DFT results

compound	symmetry	system	functional	remark	result
La3ScMn2O8	P4mm	-	r2SCAN	-	largest spin moment on one atom 4.290 μB
LiV2O4	Fd-3m	-1.5% biaxial strain in the (001) plane	CHGNet 0.3.0 (machine-learned potential)	-	energy relative to the unstrained cell 0.347 meV/atom; mean in-plane stress, positive in tension -0.526 GPa
MnFe$_{2}$Ni$_{3}$	P2/m	(001) in-plane biaxial strain of -1.5%	LDA	-	net moment 1.21 μB per atom
ordered MnSe$_{0.5}$Te$_{0.5}$	P4mm	-	MACE-MPA-0 (machine-learned potential)	doubtful: it includes the strain energy of another functional's geometry	energy of formation -0.22 eV per atom